Simulation summary

## modified pyrochlore RbFe$_2$F$_6$
r²SCAN+U results
average Bader volume per Rb atom: 27.4 Å³
average Bader volume per Fe atom: 8.5 Å³
average Bader volume per F atom: 14.6 Å³

## CuVS$_2$ in R3m, rhombohedral
r2SCAN results
effective mass of electrons in the (001) plane: 2.7 m₀
effective mass of electrons along the crystallographic c axis: 2.6 m₀

## Ag3AsS3 in R3c
r2SCAN results
pressure coefficient of the band gap dE_g/dP: -85.1 meV/GPa
theoretical band gap volume deformation potential: 2.57 eV
theoretical direct-gap volume deformation potential a$_V$: 0.72 eV
K: 30.2 GPa
measured: bulk modulus 36.8 GPa (proustite, single crystal, 298 K, adiabatic)

## Cd(H2PO3)2·H2O in P-1
r²SCAN+rVV10 results
elastic constant C$_{11}$: 115 GPa
elastic constant C$_{12}$: 28.7 GPa
elastic constant C$_{13}$: 24.4 GPa
elastic constant C$_{22}$: 43.4 GPa
elastic constant C$_{23}$: 18.3 GPa
elastic constant C$_{33}$: 70.2 GPa

## Rb2Zn2Te2S in C2/m
r²SCAN+rVV10 shifted to the HSE06 gap results
theoretical absorption edge offset above E$_g$: 0.29 eV
E$_{onset}$ (direct absorption, α = 10/μm): 3.58 eV
direct absorption coefficient at 589 nm: 0.00 per μm
ideal solar conversion efficiency of a 0.5 micron thick PV cell without phonon-assisted absorption: 7.7 %

## Rb$_2$MnMoN$_4$ in C2, monoclinic
r2SCAN results
free-carrier plasma frequency: 1.01 eV
rms Fermi velocity ⟨v_F²⟩^(1/2): 2.42 ×10⁵ m/s
product of electrical resistivity ρ and carrier mean free path λ: 126 ×10⁻¹⁶ Ω m²
lowest plasma frequency ω$_p$: 0.69 eV
ħω_p (max): 1.17 eV
ρ$_{0λ}$ along the best axis: 96.1 ×10⁻¹⁶ Ω m²

## sodium lithium manganese hydride (NaLi2MnH6) in R3
r²SCAN shifted to the HSE06 gap results
E$_{onset}$ (direct absorption, α = 1/μm): 2.77 eV
theoretical absorption edge offset above E$_g$: 0.19 eV
E$_{onset}$ (direct absorption, α = 10/μm): 2.85 eV
direct absorption coefficient at 589 nm: 0.00 per μm
ideal solar conversion efficiency of a 0.5 micron thick PV cell without phonon-assisted absorption: 6.3 %

## CaY2CuAu2In3 in Amm2
r2SCAN results
remark: metallic, and in good metals electrons carry most of the heat
B/G ratio: 1.90
speed of longitudinal sound waves: 4.00 km/s
sound velocity v$_T$ (shear mode): 2.22 km/s
Debye sound velocity v$_D$: 2.48 km/s
Debye characteristic temperature: 262 K
glass limit of κ$_{lat}$: 0.59 W m⁻¹ K⁻¹

## Zr$_3$FeIr$_2$Ga$_2$Al in Cm, monoclinic
r2SCAN results
elastic constant C$_{44}$: 91.1 GPa
elastic constant C$_{55}$: 83.1 GPa
elastic constant C$_{66}$: 96.7 GPa
elastic constant C$_{15}$: -1.1 GPa
elastic constant C$_{25}$: 0.2 GPa
elastic constant C$_{35}$: -0.6 GPa

## BaMnCuAs2 in I-4m2
r2SCAN results
Cu–As nearest-neighbor distance: 2.49 Å
Mn–As nearest-neighbor distance: 2.49 Å
Ba–As nearest-neighbor distance: 3.46 Å

## Cs4Mn3InCl12 in Im-3m
r²SCAN+U+rVV10 results
net magnetization: 0.00 μB per atom

## Na$_2$FeSnS$_4$ in I$\bar{4}$, tetragonal
HSE06 results
theoretical band-gap energy: 2.43 eV
measured: NaSn0.5Fe0.5S2 (alloy, trigonal, R-3m): band gap 1.5 eV (powder)